rhombohedral Gd2ZnAs2O (R-3m), (0001) facet | r²SCAN | surface energy per unit area: 0.51 J m⁻²
hexagonal molybdenum ditelluride | vdW-DF-cx | crystal density: 7.88 g/cc | energy above the convex hull of competing phases: -87 meV/atom; vs measured: density 7.7 g/cm³ (hexagonal, 298 K)
tetragonal Ba2CuNSe (P4/mmm) | HSE06 | ΔE_f: -1.02 eV atom⁻¹
monoclinic ordered HfTe0.75Se1.25 (Pm) | Boltzmann transport at a constant relaxation time (r²SCAN's bands fitted to HSE06's, with spin-orbit coupling) | doping-optimized n-type power factor at 300 K for a 10 fs scattering time: 22.7 μW/(cm K²) | n-type PF_max (best axis, 300 K, τ = 10 fs): 43.1 μW/(cm K²) | peak thermoelectric power factor (PF) for holes at 300 K with a constant relaxation time of 10 fs: 6.8 μW/(cm K²) | maximum p-type power factor along the best axis at 300 K (τ = 10 fs): 13.5 μW/(cm K²) | electron m*_cond at n = 10²⁰ cm⁻³ and 300 K: 0.61 m_0 | Seebeck coefficient at 300 K and an electron concentration of 10²⁰ cm⁻³ in the constant relaxation time approximation: -155 μV/K
tetragonal Rb3KLi2Fe2F12 (P4/nmm) | r²SCAN | crystal density: 3.99 g/cc | energy above the convex hull of competing phases: 2 meV/atom | cohesive energy per atom: 4.28 eV atom⁻¹
double perovskite LiLa2NbO6 | r²SCAN | K_0: 103 GPa
Y2MnCo3 (R-3m), (10-11) surface | r²SCAN (remark: perhaps lowered by a distortion) | surface energy per unit area: 1.39 J m⁻²
ternary skutterudite Ge3Ir2Se3 (R-3) | r²SCAN | calculated direct band gap: 0.98 eV
CaSc4B4ON2 (P-3m1) | r²SCAN | ΔE_f: -1.59 eV atom⁻¹
Th3Ni4Ge4 (Immm) | the bands' velocities (r²SCAN, with PBEsol's spin-orbit correction) | Drude plasma frequency calculated with r2SCAN: 2.85 eV
tetragonal Tl2ZnSiTe4 (I-42m), (110) facet | r²SCAN+rVV10 | surface energy per unit area: 0.30 J m⁻²
monoclinic TiV2O7 (P2_1/c) | r²SCAN+U | calculated bandgap: 2.74 eV
hexagonal Re6IrPt (P-6m2) | r²SCAN | mean atomic volume: 14.6 Å³/atom
stannite-type copper magnesium tin sulfide | ensemble Monte Carlo (on r²SCAN's valleys corrected by HSE06) | relative decrease in electron velocity between the peak-velocity field and twice that field: 21 % | peak electron drift velocity: 1.41 10⁷ cm/s | field required for 90% of maximum electron velocity: 29 kV/cm | μ_e along the field (Monte Carlo): 810 cm² V⁻¹ s⁻¹ | electric field at peak electron drift velocity: 44 kV/cm | mean electron energy ⟨E⟩ (F = 100 kV/cm): 0.376 eV
triclinic TlPb3Cu2GaGeO8 (P-1), temperature: 300 | Boltzmann equation in PET-MAD, on a structure that the potential relaxed and DFT didn't | off-diagonal fraction κ_OD/κ_L at 300 K (phonon Boltzmann transport, MLFF): 45.90 % | four-phonon scattering fraction for heat-carrying phonons at 300 K (BTE, MLIP): 18.2 % | thermal-conductivity-weighted median phonon mean free path at 300 K from the BTE with a machine-learning interatomic potential: 6.4 nm | a-axis lattice thermal conductivity at 300 K (BTE, machine-learned potential): 0.51 W/m-K | b-axis lattice thermal conductivity at 300 K (machine-learned interatomic potential, phonon BTE): 0.51 W/m-K | c-axis lattice thermal conductivity at 300 K from the Boltzmann transport equation with a machine-learned potential: 0.39 W/m-K
beta-LiPb (Pm-3m) | r²SCAN | crystal density: 8.01 g/cc | energy above the convex hull of competing phases: -27 meV/atom | cohesive energy per atom: 2.52 eV atom⁻¹ | DOS(E_F): 0.32 per eV per atom